crystal  symmetry  case  functional  result
CaV3O8  C2/m  -  vdW-DF2  density of electronic states g(E) within roughly 0.4 eV on either side of the Fermi level 0.295 states/eV per atom; near-EF spin polarization 84.77 %; maximum local spin moment 0.832 μ_B
TaRhNiCu  I-4m2  Ru substituting for Rh, 20% Ru  DFT (PBEsol)  density of electronic states g(E) within roughly 0.4 eV on either side of the Fermi level 0.509 states/eV per atom